Computed values

Within HSE06, SrCoPuO5 [C2/c] is found to have a highest Co on-site moment magnitude within atom-centered spheres of 2.44 Bohr magnetons, a highest Pu on-site moment magnitude within atom-centered spheres of 2.21 Bohr magnetons and a highest O on-site moment magnitude within atom-centered spheres of 0.10 Bohr magnetons.
Tl3MoBr2Cl6 [P-1] was studied in HSE06, where its highest Mo on-site moment magnitude within atom-centered spheres equals 2.04 Bohr magnetons.
Co1 I5 Rb2 [I4mm, no. 107] was studied in HSE06, where its highest Co on-site moment magnitude within atom-centered spheres equals 2.43 Bohr magnetons.
Sr2MgRhO5 [Cmc21] was studied in HSE06, where its highest Rh on-site moment magnitude within atom-centered spheres equals 0.57 Bohr magnetons and its highest O on-site moment magnitude within atom-centered spheres equals 0.10 Bohr magnetons.
TlPuVCl6 [P-31c] was studied in HSE06, where its highest Pu on-site moment magnitude within atom-centered spheres equals 4.72 Bohr magnetons and its highest V on-site moment magnitude within atom-centered spheres equals 2.50 Bohr magnetons.
Within HSE06, Cl9 Cr2 Rb3 Sr1 [P-3m1, no. 164] is found to have a highest Cr on-site moment magnitude within atom-centered spheres of 3.50 Bohr magnetons.
BaYCu2O5 [P4/mmm] was studied in HSE06, where its highest Cu on-site moment magnitude within atom-centered spheres equals 0.80 Bohr magnetons and its highest O on-site moment magnitude within atom-centered spheres equals 0.38 Bohr magnetons.
Within HSE06, O9 P3 V1 [Cc, no. 9] is found to have a highest V on-site moment magnitude within atom-centered spheres of 1.56 Bohr magnetons.
BaCaF5 [Pmmm] was studied in HSE06, where its highest F on-site moment magnitude within atom-centered spheres equals 0.47 Bohr magnetons.
Fr2CuCr4O14·2H2O [P-1, no. 2] was studied in HSE06, where its highest Cu on-site moment magnitude within atom-centered spheres equals 0.78 Bohr magnetons.
Within HSE06, PdGaF6 [P-1] is found to have a highest Pd on-site moment magnitude within atom-centered spheres of 0.65 Bohr magnetons.
RbRe2O2F9 [P2/c] was studied in HSE06, where its highest Re on-site moment magnitude within atom-centered spheres equals 0.36 Bohr magnetons.
Mg14 Ni1 O16 V1 [Pmmm, no. 47] was studied in HSE06, where its highest V on-site moment magnitude within atom-centered spheres equals 2.20 Bohr magnetons and its highest Ni on-site moment magnitude within atom-centered spheres equals 1.69 Bohr magnetons.
FrMoF4 [P4/mbm] was studied in HSE06, where its highest Mo on-site moment magnitude within atom-centered spheres equals 1.70 Bohr magnetons.
Ga2VI8 [C2/m] was studied in HSE06, where its highest V on-site moment magnitude within atom-centered spheres equals 2.68 Bohr magnetons.
F6 Ni1 Pb1 [R-3, no. 148] was studied in HSE06, where its highest Ni on-site moment magnitude within atom-centered spheres equals 1.76 Bohr magnetons.
Within HSE06, double perovskite Sr2FeIrO6 [C2/m, no. 12] is found to have a highest Fe on-site moment magnitude within atom-centered spheres of 4.00 Bohr magnetons, a highest Ir on-site moment magnitude within atom-centered spheres of 0.98 Bohr magnetons and a highest O on-site moment magnitude within atom-centered spheres of 0.22 Bohr magnetons.
ZnFeO(PO4) [Cc] was studied in HSE06, where its highest Fe on-site moment magnitude within atom-centered spheres equals 3.97 Bohr magnetons.
Within HSE06, Ni5 Pd1 Se8 [F-43m, no. 216] is found to have a highest Ni on-site moment magnitude within atom-centered spheres of 1.19 Bohr magnetons, a highest Pd on-site moment magnitude within atom-centered spheres of 0.41 Bohr magnetons and a highest Se on-site moment magnitude within atom-centered spheres of 0.14 Bohr magnetons.
F5 Fe1 Li2 [Cmcm, no. 63] was studied in HSE06, where its highest Fe on-site moment magnitude within atom-centered spheres equals 4.08 Bohr magnetons and its highest F on-site moment magnitude within atom-centered spheres equals 0.11 Bohr magnetons.
RbYFeBr6 [C2] was studied in HSE06, where its highest Fe on-site moment magnitude within atom-centered spheres equals 3.65 Bohr magnetons.
Within HSE06, Cl5 K2 Ni1 [I4mm, no. 107] is found to have a highest Ni on-site moment magnitude within atom-centered spheres of 1.03 Bohr magnetons.
Within HSE06, F6 K2 Mo1 [P-3m1, no. 164] is found to have a highest Mo on-site moment magnitude within atom-centered spheres of 1.11 Bohr magnetons.
Within HSE06, TlIn2TiI6 [P1] is found to have a highest Ti on-site moment magnitude within atom-centered spheres of 0.93 Bohr magnetons.